Calculated properties

DFT-r2SCAN predicts that migration of the He interstitial in cubic In2O3 (path: the lowest for long-range travel, charge 0) (remark: not checked against measurements) has a migration barrier at a hydrostatic volumetric strain of -1.5% of 1.002 eV, a migration barrier at a hydrostatic volumetric strain of +1.5% of 0.924 eV, an activation energy for migration in the most favorable orientation, (001) biaxial strain of -2% of 0.983 eV, an activation energy for migration in the most favorable orientation, (001) biaxial strain of +2% of 0.876 eV, a diffusion barrier for the most favourable orientation under uniaxial [110] loading, strain -1% of 0.956 eV and a diffusion barrier for the most favourable orientation under uniaxial [110] loading, strain +1% of 0.934 eV.
DFT-PBEsol gives the Co–vacancy pair moving on the Au sublattice in Au (path: the lowest for long-range travel) (remark: a rival form or path lies close; this method missed its lab check) a migration barrier at a hydrostatic volumetric strain of -1.5% of 0.954 eV, a migration barrier at a hydrostatic volumetric strain of +1.5% of 0.829 eV, an activation energy for migration in the most favorable orientation, (111) biaxial strain of -2% of 0.967 eV, an activation energy for migration in the most favorable orientation, (111) biaxial strain of +2% of 0.872 eV, a diffusion barrier for the most favourable orientation under uniaxial [100] loading, strain -1% of 0.875 eV and a diffusion barrier for the most favourable orientation under uniaxial [100] loading, strain +1% of 0.845 eV.
DFT-r2SCAN predicts that migration of the Ga interstitial in argutite (GeO2) (path: the lowest for long-range travel along one line, charge +3) (remark: a rival form or path lies close; not checked against measurements) has a migration barrier at a hydrostatic volumetric strain of -1.5% of 0.369 eV, a migration barrier at a hydrostatic volumetric strain of +1.5% of 0.390 eV, a migration energy at -2% biaxial strain in the (001) plane of 0.457 eV, a migration energy at +2% biaxial strain in the (001) plane of 0.163 eV, a diffusion barrier for the most favourable orientation under uniaxial [100] loading, strain -1% of 0.546 eV and a diffusion barrier for the most favourable orientation under uniaxial [100] loading, strain +1% of 0.500 eV.
DFT-r2SCAN gives the Ga–vacancy pair moving on the Al sublattice in θ-Al2O3 (path: the lowest for long-range travel along one line, charge -3) (remark: a rival form or path lies close; not checked against measurements) a migration barrier at a hydrostatic volumetric strain of -1.5% of 2.524 eV, a migration barrier at a hydrostatic volumetric strain of +1.5% of 2.559 eV, a migration energy at -2% biaxial strain in the (001) plane of 2.598 eV, a migration energy at +2% biaxial strain in the (001) plane of 2.416 eV, an activation energy for migration with uniaxial stress along [100] giving -1% strain of 2.498 eV and an activation energy for migration with uniaxial stress along [100] giving +1% strain of 2.580 eV.
DFT-PBEsol gives the Nb–vacancy pair moving on the Ni sublattice in MnP-type NiSi (Pnma) (path: the lowest for long-range travel along one line) (remark: a rival form or path lies close; not checked against measurements) a migration barrier at a hydrostatic volumetric strain of -1.5% of 2.052 eV, a migration barrier at a hydrostatic volumetric strain of +1.5% of 1.902 eV, a migration energy at -2% biaxial strain in the (001) plane of 2.244 eV, a migration energy at +2% biaxial strain in the (001) plane of 1.676 eV, an activation energy for migration with uniaxial stress along [100] giving -1% strain of 2.132 eV and an activation energy for migration with uniaxial stress along [100] giving +1% strain of 1.808 eV.
DFT-r2SCAN predicts that migration of the He interstitial in ZnO (path: the lowest for long-range travel along one line, charge 0) (remark: not checked against measurements) has a migration barrier at a hydrostatic volumetric strain of -1.5% of 0.953 eV, a migration barrier at a hydrostatic volumetric strain of +1.5% of 0.903 eV, a migration energy at -2% biaxial strain in the (001) plane of 1.069 eV, a migration energy at +2% biaxial strain in the (001) plane of 0.791 eV, an activation energy for migration with uniaxial stress along [100] giving -1% strain of 0.947 eV and an activation energy for migration with uniaxial stress along [100] giving +1% strain of 0.910 eV.
DFT-r2SCAN predicts that Ag migration by the interstitial mechanism in zinc-blende SiGe (F-43m) (an ordered alloy, path: the lowest for long-range travel, charge +1) (remark: not checked against measurements) has a migration barrier at a hydrostatic volumetric strain of -1.5% of 0.415 eV, a migration barrier at a hydrostatic volumetric strain of +1.5% of 0.362 eV, an activation energy for migration in the most favorable orientation, (001) biaxial strain of -2% of 0.439 eV, an activation energy for migration in the most favorable orientation, (001) biaxial strain of +2% of 0.347 eV, a diffusion barrier for the most favourable orientation under uniaxial [110] loading, strain -1% of 0.382 eV and a diffusion barrier for the most favourable orientation under uniaxial [110] loading, strain +1% of 0.362 eV.
DFT-r2SCAN predicts that migration of the Mg interstitial in 3C-SiC (F-43m) (path: the lowest for long-range travel, charge +2) (remark: not checked against measurements) has a migration barrier at a hydrostatic volumetric strain of -1.5% of 2.628 eV, a migration barrier at a hydrostatic volumetric strain of +1.5% of 2.560 eV, an activation energy for migration in the most favorable orientation, (001) biaxial strain of -2% of 2.639 eV, an activation energy for migration in the most favorable orientation, (001) biaxial strain of +2% of 2.517 eV, a diffusion barrier for the most favourable orientation under uniaxial [110] loading, strain -1% of 2.543 eV and a diffusion barrier for the most favourable orientation under uniaxial [110] loading, strain +1% of 2.514 eV.
DFT-PBEsol predicts that Mg migration by the vacancy mechanism in Pt (Fm-3m) (path: the lowest for long-range travel, on Pt's site, paired with a vacancy of Pt) (remark: a rival form or path lies close; this method missed its lab check) has a migration barrier at a hydrostatic volumetric strain of -1.5% of 1.418 eV, a migration barrier at a hydrostatic volumetric strain of +1.5% of 1.248 eV, an activation energy for migration in the most favorable orientation, (111) biaxial strain of -2% of 1.305 eV, an activation energy for migration in the most favorable orientation, (111) biaxial strain of +2% of 1.170 eV, a diffusion barrier for the most favourable orientation under uniaxial [100] loading, strain -1% of 1.281 eV and a diffusion barrier for the most favourable orientation under uniaxial [100] loading, strain +1% of 1.221 eV.
DFT-r2SCAN gives Sn migration by the interstitial mechanism in HfO2 (Pca21) (path: the lowest for long-range travel along one line, charge 0) (remark: a rival form or path lies close; not checked against measurements) a migration barrier at a hydrostatic volumetric strain of -1.5% of 1.471 eV, a migration barrier at a hydrostatic volumetric strain of +1.5% of 1.542 eV, a migration energy at -2% biaxial strain in the (001) plane of 1.432 eV, a migration energy at +2% biaxial strain in the (001) plane of 1.502 eV, an activation energy for migration with uniaxial stress along [100] giving -1% strain of 1.526 eV and an activation energy for migration with uniaxial stress along [100] giving +1% strain of 1.507 eV.
DFT-r2SCAN gives migration of the As interstitial in MgO (path: the lowest for long-range travel, charge +3) (remark: not checked against measurements) a migration barrier at a hydrostatic volumetric strain of -1.5% of 1.967 eV, a migration barrier at a hydrostatic volumetric strain of +1.5% of 1.838 eV, an activation energy for migration in the most favorable orientation, (001) biaxial strain of -2% of 1.758 eV, an activation energy for migration in the most favorable orientation, (001) biaxial strain of +2% of 1.433 eV, a diffusion barrier for the most favourable orientation under uniaxial [110] loading, strain -1% of 1.912 eV and a diffusion barrier for the most favourable orientation under uniaxial [110] loading, strain +1% of 1.781 eV.
DFT-r2SCAN predicts that migration of the Ni interstitial in Si (path: the lowest for long-range travel, charge 0) (remark: a rival form or path lies close; this method missed its lab check) has a migration barrier at a hydrostatic volumetric strain of -1.5% of 0.100 eV, a migration barrier at a hydrostatic volumetric strain of +1.5% of 0.175 eV, an activation energy for migration in the most favorable orientation, (001) biaxial strain of -2% of 0.059 eV, an activation energy for migration in the most favorable orientation, (001) biaxial strain of +2% of 0.183 eV, a diffusion barrier for the most favourable orientation under uniaxial [110] loading, strain -1% of 0.121 eV and a diffusion barrier for the most favourable orientation under uniaxial [110] loading, strain +1% of 0.157 eV.
DFT-r2SCAN predicts that migration of the B interstitial in InP (path: the lowest for long-range travel, charge +1) (remark: a rival form or path lies close; this method missed its lab check) has a migration barrier at a hydrostatic volumetric strain of -1.5% of 0.699 eV, a migration barrier at a hydrostatic volumetric strain of +1.5% of 0.825 eV, an activation energy for migration in the most favorable orientation, (001) biaxial strain of -2% of 0.633 eV, an activation energy for migration in the most favorable orientation, (001) biaxial strain of +2% of 0.812 eV, a diffusion barrier for the most favourable orientation under uniaxial [110] loading, strain -1% of 0.731 eV and a diffusion barrier for the most favourable orientation under uniaxial [110] loading, strain +1% of 0.788 eV.
DFT-r2SCAN predicts that migration of the N interstitial in A-type La2O3 (path: the lowest for long-range travel within one plane, charge -3) (remark: a rival form or path lies close; not checked against measurements) has a migration barrier at a hydrostatic volumetric strain of -1.5% of 1.434 eV, a migration barrier at a hydrostatic volumetric strain of +1.5% of 0.993 eV, a migration energy at -2% biaxial strain in the (001) plane of 1.016 eV, a migration energy at +2% biaxial strain in the (001) plane of 1.355 eV, a diffusion barrier for the most favourable orientation under uniaxial [100] loading, strain -1% of 1.135 eV and a diffusion barrier for the most favourable orientation under uniaxial [100] loading, strain +1% of 1.152 eV.
DFT-PBEsol gives Re migration by the vacancy mechanism in Nb (Im-3m) (path: the lowest for long-range travel, on Nb's site, paired with a vacancy of Nb) (remark: this method makes the host too soft in shear; this method missed its lab check) a migration barrier at a hydrostatic volumetric strain of -1.5% of 1.805 eV, a migration barrier at a hydrostatic volumetric strain of +1.5% of 1.800 eV, an activation energy for migration in the most favorable orientation, (110) biaxial strain of -2% of 1.714 eV, an activation energy for migration in the most favorable orientation, (110) biaxial strain of +2% of 1.726 eV, a diffusion barrier for the most favourable orientation under uniaxial [100] loading, strain -1% of 1.792 eV and a diffusion barrier for the most favourable orientation under uniaxial [100] loading, strain +1% of 1.793 eV.
DFT-r2SCAN gives migration of the Ge interstitial in cubic Y2O3 (path: the lowest for long-range travel, charge +4) (remark: not checked against measurements) a migration barrier at a hydrostatic volumetric strain of -1.5% of 1.917 eV, a migration barrier at a hydrostatic volumetric strain of +1.5% of 2.104 eV, an activation energy for migration in the most favorable orientation, (001) biaxial strain of -2% of 1.742 eV, an activation energy for migration in the most favorable orientation, (001) biaxial strain of +2% of 1.876 eV, a diffusion barrier for the most favourable orientation under uniaxial [110] loading, strain -1% of 1.912 eV and a diffusion barrier for the most favourable orientation under uniaxial [110] loading, strain +1% of 1.933 eV.
DFT-r2SCAN predicts that the Zr–vacancy pair moving on the Al sublattice in AlN (path: the lowest for long-range travel, charge -2) (remark: a rival form or path lies close; not checked against measurements) has a migration barrier at a hydrostatic volumetric strain of -1.5% of 3.077 eV, a migration barrier at a hydrostatic volumetric strain of +1.5% of 2.969 eV, a migration energy at -2% biaxial strain in the (001) plane of 2.744 eV, a migration energy at +2% biaxial strain in the (001) plane of 3.121 eV, a diffusion barrier for the most favourable orientation under uniaxial [100] loading, strain -1% of 2.987 eV and a diffusion barrier for the most favourable orientation under uniaxial [100] loading, strain +1% of 3.058 eV.
DFT-r2SCAN predicts that migration of the Na interstitial in hafnon (HfSiO4) (path: the lowest for long-range travel along one line, charge +1) (remark: not checked against measurements) has a migration barrier at a hydrostatic volumetric strain of -1.5% of 0.181 eV, a migration barrier at a hydrostatic volumetric strain of +1.5% of 0.158 eV, a migration energy at -2% biaxial strain in the (001) plane of 0.225 eV, a migration energy at +2% biaxial strain in the (001) plane of 0.120 eV, a diffusion barrier for the most favourable orientation under uniaxial [100] loading, strain -1% of 0.219 eV and a diffusion barrier for the most favourable orientation under uniaxial [100] loading, strain +1% of 0.191 eV.
DFT-r2SCAN gives Pt migration by the interstitial mechanism in InGaZnO4 (P2/m) (with its cations ordered, path: the lowest for long-range travel along one line, charge +2) (remark: a rival form or path lies close; not checked against measurements) a migration barrier at a hydrostatic volumetric strain of -1.5% of 2.234 eV, a migration barrier at a hydrostatic volumetric strain of +1.5% of 2.173 eV, a migration energy at -2% biaxial strain in the (001) plane of 2.125 eV, a migration energy at +2% biaxial strain in the (001) plane of 2.315 eV, an activation energy for migration with uniaxial stress along [100] giving -1% strain of 2.228 eV and an activation energy for migration with uniaxial stress along [100] giving +1% strain of 2.181 eV.
DFT-r2SCAN predicts that migration of the Cr interstitial in GaN (path: the lowest for long-range travel within one plane, charge +3) (remark: the supercell may bias an open shell's anisotropy; a doubtful electronic state; not checked against measurements) has a migration barrier at a hydrostatic volumetric strain of -1.5% of 2.339 eV, a migration barrier at a hydrostatic volumetric strain of +1.5% of 2.117 eV, a migration energy at -2% biaxial strain in the (001) plane of 2.299 eV, a migration energy at +2% biaxial strain in the (001) plane of 2.107 eV, a diffusion barrier for the most favourable orientation under uniaxial [100] loading, strain -1% of 2.203 eV and a diffusion barrier for the most favourable orientation under uniaxial [100] loading, strain +1% of 2.174 eV.
DFT-PBEsol predicts that Mn migration by the vacancy mechanism in theta-TaN (P-6m2) (path: the lowest for long-range travel within one plane, on Ta's site, paired with a vacancy of Ta) (remark: a rival form or path lies close; a doubtful electronic state; not checked against measurements) has a migration barrier at a hydrostatic volumetric strain of -1.5% of 3.278 eV, a migration barrier at a hydrostatic volumetric strain of +1.5% of 3.081 eV, a migration energy at +2% biaxial strain in the (001) plane of 2.822 eV, a diffusion barrier for the most favourable orientation under uniaxial [100] loading, strain -1% of 3.132 eV and a diffusion barrier for the most favourable orientation under uniaxial [100] loading, strain +1% of 3.085 eV.
RPBE predicts that Al migration by the vacancy mechanism in Ni (Fm-3m) (path: the lowest for long-range travel, on Ni's site, paired with a vacancy of Ni) (remark: a rival form or path lies close; this method missed its lab check) has a migration barrier at a hydrostatic volumetric strain of -1.5% of 1.114 eV, a migration barrier at a hydrostatic volumetric strain of +1.5% of 1.050 eV, an activation energy for migration in the most favorable orientation, (111) biaxial strain of -2% of 1.123 eV, an activation energy for migration in the most favorable orientation, (111) biaxial strain of +2% of 1.022 eV, a diffusion barrier for the most favourable orientation under uniaxial [100] loading, strain -1% of 1.047 eV and a diffusion barrier for the most favourable orientation under uniaxial [100] loading, strain +1% of 1.013 eV.
DFT-r2SCAN predicts that migration of the Al interstitial in CuAu-type In0.5Ga0.5As (an ordered alloy, path: the lowest for long-range travel within one plane, charge +3) (remark: not checked against measurements) has a migration barrier at a hydrostatic volumetric strain of -1.5% of 1.146 eV, a migration barrier at a hydrostatic volumetric strain of +1.5% of 1.228 eV, a migration energy at -2% biaxial strain in the (001) plane of 1.095 eV, a migration energy at +2% biaxial strain in the (001) plane of 1.241 eV, an E_m under uniaxial stress along [100] (tetragonal axes) at -1% strain, most favourable orientation of 1.164 eV and an E_m under uniaxial stress along [100] (tetragonal axes) at +1% strain, most favourable orientation of 1.200 eV.
DFT-r2SCAN predicts that Cu migration by the interstitial mechanism in Si2N2O (Cmc21) (path: the lowest for long-range travel along one line, charge +1) (remark: a rival form or path lies close; not checked against measurements) has a migration barrier at a hydrostatic volumetric strain of -1.5% of 0.337 eV, a migration barrier at a hydrostatic volumetric strain of +1.5% of 0.173 eV, a migration energy at -2% biaxial strain in the (001) plane of 0.501 eV, an activation energy for migration with uniaxial stress along [100] giving -1% strain of 0.258 eV and an activation energy for migration with uniaxial stress along [100] giving +1% strain of 0.238 eV.